Q: What does WC give for NbP4TaW2 in P-6m2 (remark: doubtful: it includes the strain energy of another functional's geometry)?
A: The E_form is -0.76 eV/atom.

Q: What does DFT (PBEsol) give for Al2CuIrMo2 in F222?
A: The E_form is -0.19 eV/atom.

Q: What does MS-PBEl give for PbTe3 in P4/mmm?
A: The E_form is -0.14 eV/atom.

Task: estimate the DFT (r2SCAN) result for La3Y3Li3Mg2Al in Imm2.
Answer: E_form -0.07 eV/atom

Q: What does DFT (r2SCAN) give for LaLiO2 in P63/mmc?
A: The E_form is -2.93 eV/atom.

Q: What does PET-OMAD-S (machine-learned potential) give for TiCuAl6 in P4/mmm?
A: The E_form is -0.20 eV/atom.

Task: estimate the DFT (LDA) result for Pt3STe5 in R3 (remark: doubtful: it includes the strain energy of another functional's geometry).
Answer: E_form -0.35 eV/atom

Q: What does DFT (PBEsol) give for Ac4SSe3Te2 in Cm?
A: The E_form is -1.91 eV/atom.

Task: estimate the DFT (LDA) result for sylvanite AgAuTe4 (remark: doubtful: it includes the strain energy of another functional's geometry).
Answer: E_form -0.01 eV/atom

Q: What does vdW-DF2 give for AlCuInLiTe4 in I-4?
A: The E_form is -0.57 eV/atom.

Q: What does BEEF-vdW give for Cu3Hf3InMg3Zn2 in Imm2?
A: The E_form is -0.09 eV/atom.

Q: What does PBEsol+D3 give for RbCsGaF5 in Pmmm?
A: The E_form is -2.86 eV/atom.

Q: What does MS-B86bl give for HfN4Ti2W in Pmm2 (remark: doubtful: it includes the strain energy of another functional's geometry)?
A: The E_form is -1.17 eV/atom.

Task: estimate the r2SCAN+D3(BJ) result for BaCd3O8Sn2 in Pm (remark: doubtful: it includes the strain energy of another functional's geometry).
Answer: E_form -1.79 eV/atom

Q: What does optPBE-vdW give for InLaSi2 in P-3m1?
A: The E_form is -0.35 eV/atom.

Q: What does DFT (r2SCAN) give for Ag2Pd2SbSn in P4mm?
A: The E_form is -0.19 eV/atom.